DFT (r2SCAN) run on La2O3 (space group R-3c) finished: Hill shear modulus = 41.91 GPa, E_Hill = 111.2 GPa, relative energy E_rel (reference: P-3m1 structure) = 50.17 meV per atom, ν_VRH = 0.327, aggregate compressional wave velocity V_P = 5.141 km s⁻¹
MACE-MPA-0 (machine-learned potential) run on SrHfCu4Al2 (space group P-6m2) finished: Hill shear modulus = 35.56 GPa, E_Hill = 90.90 GPa, stiffness matrix element C11 = 143.7 GPa, stiffness matrix element C12 = 56.59 GPa, stiffness matrix element C13 = 47.66 GPa, stiffness matrix element C33 = 69.68 GPa
PET-MAD-S 1.6 (machine-learned potential) run on Ge3Si7 (space group Imm2) finished: Hill shear modulus = 51.13 GPa, E_Hill = 126.9 GPa, ν_VRH = 0.241, Vickers hardness (empirical model) = 7.721 GPa, aggregate compressional wave velocity V_P = 6.745 km s⁻¹, polycrystalline shear wave velocity = 3.940 km s⁻¹
DFT (PBEsol) run on Cd4BeSe2Te3 (space group Imm2) finished: Hill shear modulus = 17.30 GPa, E_Hill = 46.40 GPa, ν_VRH = 0.341, aggregate compressional wave velocity V_P = 3.546 km s⁻¹, polycrystalline shear wave velocity = 1.742 km s⁻¹
PET-MAD-S 1.6 (machine-learned potential) run on LiCaYF6 (space group P3) finished: Hill shear modulus = 46.36 GPa, E_Hill = 117.7 GPa, stiffness matrix element C11 = 123.8 GPa, stiffness matrix element C12 = 53.39 GPa, stiffness matrix element C13 = 61.80 GPa, stiffness matrix element C33 = 178.3 GPa
MACE-MPA-0+D3(BJ) (machine-learned potential) run on La6IrO12 (space group R-3) finished: Hill shear modulus = 46.55 GPa, E_Hill = 123.5 GPa, stiffness matrix element C11 = 182.8 GPa, stiffness matrix element C12 = 96.15 GPa, stiffness matrix element C13 = 81.23 GPa, stiffness matrix element C33 = 183.1 GPa
PET-MAD-S 1.6 (machine-learned potential) run on CdHg3SeTe3 (space group R3m) finished: Hill shear modulus = 11.23 GPa, E_Hill = 30.81 GPa, stiffness matrix element C11 = 60.87 GPa, stiffness matrix element C12 = 31.90 GPa, stiffness matrix element C13 = 27.46 GPa, stiffness matrix element C33 = 66.56 GPa
MACE-MPA-0 (machine-learned potential) run on Au2ZnGa2 (space group P-3m1) finished: Hill shear modulus = 11.75 GPa, E_Hill = 33.34 GPa, stiffness matrix element C11 = 99.65 GPa, stiffness matrix element C12 = 71.58 GPa, stiffness matrix element C13 = 56.70 GPa, stiffness matrix element C33 = 69.88 GPa
PET-OMAD-S (machine-learned potential) run on Sc3ZnAl3Ge2 (space group P-62m) finished: Hill shear modulus = 25.50 GPa, E_Hill = 69.67 GPa, stiffness matrix element C11 = 113.9 GPa, stiffness matrix element C12 = 102.3 GPa, stiffness matrix element C13 = 45.51 GPa, stiffness matrix element C33 = 167.1 GPa
PET-MAD-S 1.6 (machine-learned potential) run on Sc2SiO5 (space group I41/amd) finished: Hill shear modulus = 92.53 GPa, E_Hill = 235.7 GPa, stiffness matrix element C11 = 350.1 GPa, stiffness matrix element C12 = 123.5 GPa, stiffness matrix element C13 = 110.2 GPa, stiffness matrix element C33 = 218.2 GPa
PET-MAD-S 1.6 (machine-learned potential) run on CaSnSSe (space group Pmm2) finished: Hill shear modulus = 26.92 GPa, E_Hill = 67.49 GPa, ν_VRH = 0.254, aggregate compressional wave velocity V_P = 4.337 km s⁻¹, polycrystalline shear wave velocity = 2.492 km s⁻¹, elastic-constant Debye temperature T_D = 278.7 K
SevenNet-0 (machine-learned potential) run on Ga4PN2Sb (space group Pm) (remark: doubtful: it relaxed to a cell whose proportions differ from the given one's by over 8%) finished: Hill shear modulus = 12.11 GPa, E_Hill = 33.76 GPa, ν_VRH = 0.393, aggregate compressional wave velocity V_P = 3.572 km s⁻¹, polycrystalline shear wave velocity = 1.498 km s⁻¹, elastic-constant Debye temperature T_D = 193.7 K
PET-OMat-S (machine-learned potential) run on CsKLiSb (space group R3m) finished: Hill shear modulus = 3.50 GPa, E_Hill = 8.88 GPa, stiffness matrix element C11 = 21.07 GPa, stiffness matrix element C12 = 8.02 GPa, stiffness matrix element C13 = 4.11 GPa, stiffness matrix element C33 = 3.98 GPa
DFT (r2SCAN) run on MgSnO3 (space group R32) finished: Hill shear modulus = 88.10 GPa, E_Hill = 225.2 GPa, stiffness matrix element C11 = 296.5 GPa, stiffness matrix element C12 = 123.0 GPa, stiffness matrix element C13 = 100.4 GPa
PET-OMat-S (machine-learned potential) run on Ti3MoWAl (space group I4/mmm) finished: Hill shear modulus = 29.54 GPa, E_Hill = 82.83 GPa, Γ-point frequency of the computational cell's topmost phonon branch = 314.2 cm-1, mixing enthalpy with respect to P4/mmm Ti3Mo2Al and P4/mmm Ti3W2Al = 4.578 meV per atom, ν_VRH = 0.402, aggregate compressional wave velocity V_P = 4.842 km s⁻¹
SevenNet-l3i5 (machine-learned potential) run on ZnInGaSe3Te (space group P1) finished: Hill shear modulus = 16.32 GPa, E_Hill = 41.54 GPa, ν_VRH = 0.273, aggregate compressional wave velocity V_P = 3.208 km s⁻¹, polycrystalline shear wave velocity = 1.793 km s⁻¹, elastic-constant Debye temperature T_D = 194.0 K
DFT-LDA run on Cs3HF2 (space group P-3m1) finished: Hill shear modulus = 10.50 GPa, E_Hill = 27.46 GPa, stiffness matrix element C11 = 36.90 GPa, stiffness matrix element C12 = 14.56 GPa, stiffness matrix element C13 = 19.54 GPa
PET-MAD-S 1.6 (machine-learned potential) run on MgTlInZnF6 (space group F-43m) finished: Hill shear modulus = 35.04 GPa, E_Hill = 91.71 GPa, Γ-point frequency of the computational cell's topmost phonon branch = 456.0 cm-1, mixing enthalpy with respect to Fm-3m MgTl2ZnF6 and Fm-3m MgIn2ZnF6 = -0.645 meV per atom, ν_VRH = 0.309, aggregate compressional wave velocity V_P = 4.476 km s⁻¹
PET-MAD-S 1.6 (machine-learned potential) run on PdPbF6 (space group R-3m) finished: Hill shear modulus = 21.49 GPa, E_Hill = 58.12 GPa, stiffness matrix element C11 = 79.68 GPa, stiffness matrix element C12 = 55.55 GPa, stiffness matrix element C13 = 46.20 GPa, stiffness matrix element C33 = 150.0 GPa
MACE-MPA-0 (machine-learned potential) run on CaLaAuCu (space group F-43m) finished: Hill shear modulus = 20.23 GPa, E_Hill = 53.51 GPa, stiffness matrix element C11 = 82.77 GPa, stiffness matrix element C12 = 34.08 GPa, stiffness matrix element C44 = 17.87 GPa, ν_VRH = 0.323
SevenNet-l3i5 (machine-learned potential) run on YNi2Zn (space group R-3m) finished: Hill shear modulus = 33.73 GPa, E_Hill = 91.01 GPa, stiffness matrix element C11 = 178.6 GPa, stiffness matrix element C12 = 99.93 GPa, stiffness matrix element C13 = 60.95 GPa, stiffness matrix element C33 = 130.6 GPa
MACE-MPA-0 (machine-learned potential) run on RbAg3Te2 (space group P-3m1) (remark: doubtful: it relaxed to a cell whose proportions differ from the given one's by over 8%) finished: Hill shear modulus = 6.23 GPa, E_Hill = 15.85 GPa, stiffness matrix element C11 = 21.69 GPa, stiffness matrix element C12 = 8.37 GPa, stiffness matrix element C13 = 8.08 GPa, stiffness matrix element C33 = 14.05 GPa
DFT (PBEsol) run on In2Ga2AlAs5 (space group R3m) finished: Hill shear modulus = 33.31 GPa, E_Hill = 84.89 GPa, stiffness matrix element C11 = 111.7 GPa, stiffness matrix element C12 = 40.43 GPa, stiffness matrix element C13 = 33.86 GPa, stiffness matrix element C33 = 123.9 GPa
DFT (PBEsol) run on MgCu2Se2 (space group R-3m) finished: Hill shear modulus = 30.92 GPa, E_Hill = 81.84 GPa, stiffness matrix element C11 = 115.7 GPa, stiffness matrix element C12 = 56.72 GPa, stiffness matrix element C13 = 45.05 GPa